NiO [Fm-3m], neutral O vacancy / r2SCAN+U with the RPA's correction / V_O formation energy (RPA-corrected): 4.07 eV